When the (010) surface plane of AgBi₂S₃Br (space group P2₁/m, monoclinic) (10.0 Å film) is calculated with HSE06@PBE, the calculated direct gap E_g,dir is 2.129 eV. When CsNaH₂O₂ (space group Pm, monoclinic) is calculated with HSE06@PBE, the calculated energy gap is 4.18 eV.